DFT results

| formula | case | theory | remark | ordinary component of the high-frequency dielectric tensor, E ⊥ c | extraordinary component of the high-frequency dielectric tensor, E ∥ c |
|---|---|---|---|---|---|
| wurtzite-type GaN with calcium substituted on 16.7% and zirconium on 16.7% of the cation sites | (0001) film, εxx = εyy = 0%, single SQS cell (Ga32Ca8Zr8N48) | DFT-r2SCAN | the same calculation in r2SCAN+rVV10 missed its lab check | 5.93 | 6.03 |